First-principles data

With r2SCAN, we obtain for Ca4IrRh3Ag2 [Cm, #8] a ρ_calc of 6.898 g cm⁻³, a mean distance to the closest neighbouring atom of 2.708 angstrom, a lattice constant a of 6.990 angstrom, a cell length b of 8.706 angstrom, a cell parameter along the c axis of 6.986 angstrom and an angle β between the conventional lattice vectors a and c of 96.70 deg. Calculations on SrRh2GeAs [Fmm2, #42] with revTPSS yield an electronic density of states near the Fermi level (within about 0.4 eV) of 0.562 states/eV per atom. With r2SCAN+rVV10, we obtain for Sc3Ni [Immm, #71] an electronic density of states near the Fermi level (within about 0.4 eV) of 0.959 states/eV per atom. Calculations on ZrMoSe2Te2 [P2/m, #10] with rVV10 yield an electronic density of states near the Fermi level (within about 0.2 eV) of 0.635 states/eV per atom, a spin polarisation near the Fermi level of -5.41 %, a VRH shear modulus G of 23.21 GPa, a VRH Young's modulus of 57.35 GPa, a maximum spin magnetic moment on a single atom of 0.424 μB and a Poisson's ratio νH in the Hill approximation of 0.235. Calculations on Hf2ZrS2Te2Se2 [C2/m, #12] with rVV10 yield an electronic density of states near the Fermi level (within about 0.4 eV) of 0.203 states/eV per atom and an energy of mixing ΔE_mix (reference states: Hf2ZrS2Se4 and Hf2ZrS2Te4, both in space group C2/m) of 0.761 meV/atom. With PBEsol, we obtain for Ag2HgBr2I2 [P1, #1] (+0.75% biaxial strain in the (010) plane) (remark: doubtful) a static dielectric constant of 9. With HSE06, we obtain for SrIrFeGe2 [I-4m2, #119] an electronic density of states near the Fermi level (within about 0.4 eV) of 0.355 states/eV per atom. With PET-OMAD-S+D3(BJ) (machine-learned potential), we obtain for MgCd4Se5 [I-4, #82] a single-crystal elastic constant C44 of 19.53 GPa, a largest normal-mode wavenumber at the simulation cell's Brillouin-zone center of 288.3 cm-1, a Poisson's ratio νH in the Hill approximation of 0.392, a polycrystalline longitudinal elastic wave velocity vl of 3.659 km s⁻¹, a transverse wave speed cT in a polycrystalline solid of 1.545 km s⁻¹ and a θD from the mean sound velocity of 173.7 K. With HSE06, we obtain for MnCo3Ga4 [P4/mmm, #123] (+3% uniaxial strain along [001]) a V/N of 13 Å^3/atom. With PBEsol, we obtain for Ba2La2AgAuSe2Te4 [Amm2, #38] (on the lattice of Ba2Y2AgAuSe2Te4) a mean distance to the closest neighbouring atom of 2.818 angstrom and a ⟨d⟩ from the La site to its 10 NNs of 3.254 angstrom. Calculations on Mg2CdZnTe4 [Cm] (+0.75% uniaxial strain along [010]) with HSE06 yield a calculated band gap Eg of 2.3 eV. With MACE-MPA-0 (machine-learned potential), we obtain for In3Al3Sb2As4 [P3m1] (-3% biaxial strain in the (11-20) plane) a V/N of 28 Å^3/atom. Calculations on rocksaline MgMoN2 (+2% uniaxial strain along [0001], other dimensions held) with AM05 (remark: without LO-TO splitting) yield a top zone-centre optical mode of 764 cm-1. Calculations on NaLiSn2Br6 [R3] (on the lattice of NaLiSn2Cl6) with MS0 yield a calculated band gap Eg of 2.7 eV. With DD-r2SCANH, we obtain for MgHfN2 [I4_1/amd, #141] a calculated Eg (direct) of 2.030 eV. With r2SCAN, we obtain for Cu2ZnSnSe2Te2 [Fmm2, #42] a frequency of the lowest Γ-point optical mode (negative values denote imaginary frequencies) of 53.69 cm-1, an average lattice thermal conductivity at 300 K of 6.263 W/mK and an isotopically pure lattice thermal conductivity κ_pure at 300 K, averaged over x, y and z of 6.352 W/mK. Calculations on Mg2ZnAsClI2 [Pm, #6] with r2SCAN (remark: doubtful: the cell and its end members may not have kept one structure) yield an energy of mixing ΔE_mix (reference states: Zn3AsClI2 and Mg3AsClI2, both in space group Pm) of -33.57 meV/atom. With PBEsol, we obtain for AuSnSb2 [Cmmm, #65] (at 0.5 GPa) (remark: without LO-TO splitting) a top zone-centre optical mode of 142 cm-1. Calculations on Ti2Sn [P-62m, #189] with PBEsol yield a (ρλ)_c of 25.28 10⁻¹⁶ Ω m². With TASK, we obtain for CsCdAs [P4/nmm, #129] a mh* (harmonic average over directions) of 0.537 m_0. With r2SCAN+SOC, we obtain for CaIrSn [P4/nmm] (at 3 GPa) an electronic density of states near the Fermi level (within about 0.2 eV) of 0.465 states/eV per atom. Calculations on In2AlP3 [P-3m1, #164] (-3% biaxial strain in the (0001) plane) with r2SCAN+rVV10 yield a V/N of 18 Å^3/atom. Calculations on Ru3Zn [P-6m2] with HISS yield an electronic density of states near the Fermi level (within about 0.2 eV) of 0.379 states/eV per atom and a Fermi velocity averaged over the Fermi surface of 7.343 10⁵ m/s. With r2SCAN, we obtain for PtAgCu [P3m1, #156] a formation energy per atom of -0.1 eV/atom. With PBEsol, we obtain for TiPtSi [F-43m, #216] (at 2 GPa) a frequency of the lowest Γ-point optical mode (negative values denote imaginary frequencies) of 263.9 cm-1, an average lattice thermal conductivity at 300 K of 34.20 W/mK and an isotopically pure lattice thermal conductivity κ_pure at 300 K, averaged over x, y and z of 35.86 W/mK. Calculations on LaGaAl [C2/m, #12] with SG4 yield a calculated band gap Eg of 0.0 eV. With WC, we obtain for MgHgS2 [R3m, #160] a calculated Eg (direct) of 0.734 eV. With r2SCAN+rVV10, we obtain for LiRhTe2 [P-3m1] (remark: doubtful: it includes the strain energy of another functional's geometry) a formation energy per atom of -0.7 eV/atom. Calculations on HfZrNi4 [F-43m, #216] with MACE-MPA-0 (machine-learned potential) yield a compression modulus of 162 GPa. With HSE06, we obtain for HfZrAsN [R3m, #160] an electronic density of states near the Fermi level (within about 0.4 eV) of 0.086 states/eV per atom. With r2SCAN, we obtain for GaAl2As2Sb [I-4m2] (+0.75% uniaxial strain along [100]) a frequency of the lowest Γ-point optical mode (negative values denote imaginary frequencies) of 71.62 cm-1, an average lattice thermal conductivity at 300 K of 36.07 W/mK, a lattice thermal conductivity κ⊥ (normal to c) at 300 K of 39.45 W/mK and an isotopically pure lattice thermal conductivity κ_pure at 300 K, averaged over x, y and z of 36.83 W/mK. With PET-OMat-S (machine-learned potential), we obtain for CsNaHgS2 [I-4m2] a VRH shear modulus G of 9.83 GPa, a VRH Young's modulus of 25.31 GPa, a single-crystal elastic constant C11 of 48.17 GPa, a single-crystal elastic constant C12 of 9.64 GPa, a single-crystal elastic constant C13 of 9.75 GPa and a single-crystal elastic constant C33 of 28.99 GPa.